Computed values

Calculations on an Al2 N1 P1(110) slab (Pmc2_1, #26) (thickness t = 12.0 Å) with PBEsol yield an ionization potential of 5.34 eV.